Crystal & Symmetry & System & Method & Remark & Result \\
\hline
α-cristobalite SiO2(101) with 4.9 single silanols per nm² & - & band of the O-H stretch of weakly hydrogen-bonded OH bonded to Si (2 modes per cell) at the reacting site before the step O-HfCl3* + H2O → O-HfCl2(OH)* + HCl (earlier: HfCl4 binds at O-H and loses Cl as HCl), 1.6 nm² cell & rev-vdW-DF2 & such values missed their lab check in r2SCAN+rVV10 & harmonic band position averaged over modes with intensities as weights 3644 1/cm \\
monoclinic HfO2 & P21/c & N_O–Ca_Hf center, charge +1, at a 3-fold site of O, C1 symmetry, local vibrational mode: the only one, mainly a stretch of O-N & RPBE at r2SCAN's lattice & its lab check passed, but had no case like this & harmonic frequency ω 1329 1/cm \\
(0001)-oriented α-Al2O3 with a hydroxylated surface (15.3 bridging OH sites/nm²) & - & band of the symmetric C-H stretch of CH3 bonded to Si (3 modes per cell) at the reacting site after the step O-H* + SiMe3(NMe2) → O-SiMe3* + HNMe2, lateral cell size 1.4 nm² & rev-vdW-DF2 & such values missed their lab check in r2SCAN+rVV10; the product may have lower forms & harmonic band position averaged over modes with intensities as weights 2921 1/cm \\
(110)-oriented silicon with hydrogen surface termination outside the reaction site & - & band of the Si-H stretch of SiH bonded to three Si (one mode per cell) at the reacting site after the step SiH2CH3* → SiH* + CH4(g) (at two bonded surface atoms (Si-SiH2CH3 and Si-H)), lateral cell size 1.3 nm² & rev-vdW-DF2 & the product may have lower forms & harmonic frequency ω 2087 1/cm \\
wurtzite GaN & - & N_i–Al_Ga center, charge -1, C1 symmetry, local vibrational mode: the 6th highest of 8, in a phonon gap & r2SCAN & its lab check passed, but had no case like this & harmonic frequency ω 402 1/cm; harmonic wavenumber after ¹⁴N → ¹⁵N isotopic substitution at the defect N atom 399 1/cm; harmonic vibrational wavenumber after ¹⁴N → ¹⁵N isotopic substitution of one N atom 1.49 Å from the defect's N 399 1/cm \\
otherwise H-covered Ge(110) & - & band of the rock of GeH3 bonded to Ge (2 modes per cell) at the reacting site before the step GeH3* → GeH* + H2(g) (at two bonded surface atoms (Ge-GeH3 and Ge-H)), 1.4 nm² cell & PBEsol & - & harmonic band position averaged over modes with intensities as weights 433 1/cm \\
gaseous CaBr2⁺ & - & doublet, cation of: calcium dibromide & ωB97X-D3(BJ) & - & harmonic vibrational frequency of mode 1 of 3 (ascending order) 152 1/cm; harmonic vibrational frequency of mode 2 of 3 (ascending order) 216 1/cm; harmonic vibrational frequency of mode 3 of 3 (ascending order) 324 1/cm \\
4H-SiC & - & F_i–Al_Si center, 4H polytype, charge 0, Cs symmetry, local vibrational mode: the 2nd highest of 4, mostly of atoms other than the defect's F and Al, in a phonon gap & HSE06 at r2SCAN's lattice & its lab check passed, but had no case like this & harmonic frequency ω 714 1/cm \\
gaseous ReF3 & - & name: rhenium trifluoride & ωB97X-D3(BJ) & - & harmonic vibrational frequency of mode 1 of 6 (ascending order) 170 1/cm; harmonic vibrational frequency of mode 2 of 6 (ascending order) 172 1/cm; harmonic vibrational frequency of mode 3 of 6 (ascending order) 173 1/cm; harmonic vibrational frequency of mode 4 of 6 (ascending order) 731 1/cm; harmonic vibrational frequency of mode 5 of 6 (ascending order) 731 1/cm; harmonic vibrational frequency of mode 6 of 6 (ascending order) 735 1/cm \\
hydroxylated rutile SnO2(110), with 4.7 terminal OH and 4.7 bridging OH per nm² & - & band of the bend of OH bonded to two Sn (the lower in wavenumber of 2 such; 6 modes per cell), lateral cell size 1.3 nm² & PBEsol & such values missed their lab check in r2SCAN+rVV10 & harmonic band position averaged over modes with intensities as weights 1112 1/cm \\
β-Si3N4(0001) functionalized with NH2 at 6.0/nm² and NH at 6.0/nm² & - & band of the rock of CH3 bonded to O (2 modes per cell) at the reacting site after the step N-H* + Hf(MeCp)2Me(OMe) → N-Hf(MeCp)2(OMe)* + CH4, lateral cell size 1.5 nm² & rev-vdW-DF2 & such values missed their lab check in r2SCAN+rVV10; the product may have lower forms & harmonic band position averaged over modes with intensities as weights 1142 1/cm \\
2H-AlN & - & H_i–Ga_Al center, charge +1, Cs symmetry, local vibrational mode: the only one, mainly a stretch of N-H & r2SCAN & the structure may be metastable in r2SCAN & harmonic frequency ω 3582 1/cm; harmonic frequency with the defect's H replaced by D 2606 1/cm; harmonic frequency ω with nitrogen-15 substituted for one nitrogen-14 atom at a distance of 1.01 Å from the defect's hydrogen 3576 1/cm \\
wurtzite ZnO & - & Si_Zn center, charge +2, C3v symmetry, local vibrational mode: the highest of 3, 2-fold degenerate & RPBE at r2SCAN's lattice & its lab check passed, but had no case like this & harmonic frequency ω 828 1/cm \\
gaseous GaH3 & - & name: gallium trihydride & ωB97X-D3(BJ) & - & harmonic vibrational frequency of mode 1 of 6 (ascending order) 736 1/cm; harmonic vibrational frequency of mode 2 of 6 (ascending order) 777 1/cm; harmonic vibrational frequency of mode 3 of 6 (ascending order) 777 1/cm; harmonic vibrational frequency of mode 4 of 6 (ascending order) 2005 1/cm; harmonic vibrational frequency of mode 5 of 6 (ascending order) 2005 1/cm; harmonic vibrational frequency of mode 6 of 6 (ascending order) 2015 1/cm \\
bixbyite In2O3 & Ia-3 & H_i–C_O center, charge -1, C1 symmetry, local vibrational mode: the 2nd highest of 4, a bend or wag of H across its bond to C & RPBE at r2SCAN's lattice & - & harmonic frequency ω 907 1/cm \\
zinc-blende InP & F-43m & P on In's site next to Si on In's site, charge +1, Cs symmetry, local vibrational mode: the 10th highest of 10 found about its light atoms, in a phonon gap & r2SCAN & its lab check passed, but had no case like this; the defect has a further local mode, which wasn't calculated; further local modes may be missing & harmonic frequency ω 184 1/cm \\
β-Ga2O3 & C2/m & O_i–H_i center, charge -1, C1 but nearly Cs symmetry, local vibrational mode: the 3rd highest of 5, a bend or wag of H across its bond to O & HSE06 at r2SCAN's lattice & - & harmonic frequency ω 1097 1/cm \\
gaseous HOCO⁺ & - & singlet, cation of: hydroxyformyl radical & ωB97X-D3(BJ) & - & harmonic vibrational frequency of mode 1 of 6 (ascending order) 552 1/cm; harmonic vibrational frequency of mode 2 of 6 (ascending order) 610 1/cm; harmonic vibrational frequency of mode 3 of 6 (ascending order) 1028 1/cm; harmonic vibrational frequency of mode 4 of 6 (ascending order) 1282 1/cm; harmonic vibrational frequency of mode 5 of 6 (ascending order) 2501 1/cm; harmonic vibrational frequency of mode 6 of 6 (ascending order) 3559 1/cm \\
TiN(111), with a full layer of NH in the places of the next N & - & band of the antisymmetric Ti-N stretch of NH bonded to three Ti (mixed with the skeletal bend at NH bonded to three Ti; 6 modes per cell), lateral cell size 0.9 nm² & PBEsol & such values missed their lab check in r2SCAN+rVV10; an idealized termination; less sure, as it couples to atoms that were held & harmonic band position averaged over modes with intensities as weights 392 1/cm \\